Crystal; Symmetry; System; Method; Remark; Result
gas-phase reaction B(OMe)3 → B(OMe)2 + OMe; -; -; r²SCAN-D4//PBE0-D3(BJ); not checked against measurements; bond dissociation enthalpy, ΔH_298 526.1 kJ/mol
OH-terminated amorphous HfO2 (6.7 OH nm⁻²); -; "surface Hf atom (bonded to 6 O, and to Cl of the adsorbate; 3.1 Å below the adsorbate-free surface's top heavy atom) beside intact adsorbed SiCl4, 0.84 nm⁻² coverage"; PBEsol ΔSCF on r²SCAN+rVV10 geometries; "its lab check passed, but had no case like this; one small patch, and a learned potential made the glass; its calibration, in a metal, may not carry over; at best metastable, as a reacted form is lower; less sure for a transition metal in a compound"; BE(Hf 4f7/2) relative to E_vac of the surface prior to adsorption (single-line experimental calibration) 20.69 eV
ZnH⁺ + NiPr2 + 2e⁻ channel in electron ionization of gas-phase ZnH(NiPr2); -; -; B2GP-PLYP-D3(BJ)//ωB97X-D3(BJ); not checked against measurements; thermochemical threshold E_th(0 K) 11.03 eV
N substituting for O near the a-Al2O3/a-InGaZnO4 interface; -; d_int = 0.2 Å (in a-InGaZnO4, from interface #1); TASK; "one site in one model; a metastable level in HSE06; the glass itself may hold the carrier; the same calculation in HSE06 missed its lab check"; (+1/0) charge transition level above the VBM of amorphous InGaZnO4 0.92 eV
Ti-substituted Pca2₁ Hf0.5Zr0.5O2, 3.12% of cation sites; -; unstressed, one Zr16Hf15TiO64 special quasi-random structure, single-domain, long axis labelled 1, positive 3 along the polarization relative to the fluorite parent phase; DFT (LDA); not checked against measurements; "C11 408 GPa; C22 403 GPa; C33 385 GPa; C23 135 GPa; C13 127 GPa; C12 165 GPa"
substitutional P at a lattice site 2.0 Å below the ferromagnetic Ni(111) surface; -; -; BEEF-vdW on rescaled rev-vdW-DF2 geometries; the same calculation in rev-vdW-DF2 missed its lab check on pure metals; "P_Ni defect formation energy with chemical potentials from gas-phase PH3 minus 3/2 H2 for P and the ferromagnetic elemental solid for Ni -0.99 eV; energy of segregation from the corresponding site 4.0 Å deep to this site (negative if favorable) 0.02 eV"
amorphous In-Ga-Zn-O (In:Ga:Zn = 1:3:2); -; Ga atom (bonded to 4 O at 1.79 to 1.88 Å), pristine, quenched model 3; DFT (r2SCAN); "such values missed their lab check; a learned potential made the glass; the sign means little, as η is near 1"; "⁷¹Ga quadrupole coupling constant (C_Q) -16.1 MHz; η (EFG) 0.94"
bixbyite In2O3 exposing an adsorbate-free (111) plane; -; "Mo atom (in ClMoO2; bonded to 2 O and Cl, and to O of the surface) of reacted MoO2Cl2 (split into ClMoO2 (on In and O) and Cl (on In)), 0.56 nm⁻² coverage"; r²SCAN ΔSCF on r²SCAN+rVV10 geometries; "its lab check passed, but had no case like this; its calibration, in a metal, may not carry over; other products may be lower; less sure, as electrons probably drifted into a level that the hole pulls down; functionals disagree widely; less sure for a transition metal in a compound"; BE(Mo 3d5/2) relative to E_vac of the surface prior to adsorption (single-line experimental calibration) 237.78 eV
gaseous LuF3; -; name: lutetium trifluoride; r²SCAN-D4//ωB97X-D3(BJ); not checked against measurements; "vertical ionization potential 12.34 eV; adiabatic IP 12.13 eV; E(neutral) − E(anion) with both at the neutral equilibrium geometry 1.11 eV; adiabatic electron affinity 1.29 eV; negative-ion vertical detachment energy 1.45 eV"
V_O near the m-HfO2(001)/a-SiO2 interface; -; 2.2 Å into the amorphous SiO2 from interface 1, total charge 0, reaction: Si-Si + H2 → Si-H + H-Si; DFT (r2SCAN); "one path at one site in one model; an end point may not be fully relaxed; may include a change elsewhere in the stack; not checked against measurements"; IS energy referenced to the separated reactants, neutral site and gas-phase H2 -0.03 eV
wurtzite GaN; P6_3mc; gallium-on-nitrogen antisite defect (Ga_N), total spin moment of 0 μB in the +4 charge state and 1 μB in the +3 charge state; DFT (r2SCAN); one charge is never the lowest (negative U); "mass-weighted structural difference ΔQ = (Σ m_i ΔR_i²)^½ between charge states +4 and +3 2.61 amu^½ Å; largest single-atom relaxation between charge states +4 and +3 0.16 Å"
Te-substituted Pca2₁ HfO2, 12.5% of cation sites; -; unstressed, a single quasi-random Hf28Te4O64 supercell, uniform P reversal in which polar and spacer layers trade places; HSE06 on r²SCAN+rVV10 geometries; "not checked against measurements; may be too low, as this method's own top may lie elsewhere"; polarization reversal barrier 39.5 meV per formula unit
SrHg2Sn2; C2/m; r2SCAN structure, axes b < c < a; r²SCAN + Boltzmann transport with a constant relaxation time; "this method missed its lab check on Hall coefficients for a constant mean free path; a component's sign depends on the scattering that is assumed"; ordinary Hall effect (OHE) coefficient averaged over orientations at 295 K (weak field, negative for electrons) -3.08 ×10⁻¹⁰ m³/C
the reaction CH3CH(CH3)NCHCHNC(CH2)CH3* → CH3CH(CH3)NCHCNC(CH2)CH3* + H* on Ni-terminated δ-Ni2Si(100) (axes b < a < c); -; -; rev-vdW-DF2; this method missed its lab check; "E_a from the adsorbed reactant 0.87 eV; apparent activation energy relative to the gas-phase reactant -2.20 eV"
zinc-blende GaAs; F-43m; complex formed by hydrogen at an interstitial site and substitutional boron on the gallium site (H_i–B_Ga), charge -1, atom: As with 3 Ga at 2.41 to 2.42 Å, 2.2 Å from the defect; PBEsol ΔSCF on r²SCAN geometries; "such values missed their lab check; one k-point can split like atoms by about 0.3 eV"; As 3d core-level shift relative to the perfect crystal -0.84 eV
substitutional Ti at a lattice site 0.7 Å below the stepped Mo(321) surface; -; -; RPBE on rescaled rev-vdW-DF2 geometries; the same calculation in rev-vdW-DF2 missed its lab check on pure metals; "Ti_Mo defect formation energy with chemical potentials from solid Ti and solid Mo -0.89 eV; energy of segregation from the corresponding site 4.0 Å deep to this site (negative if favorable) -0.10 eV"